1. trigonal Nb4Pb2C3(0001) surface in P-3m1: r2SCAN+rVV10 electron work function 4.61 eV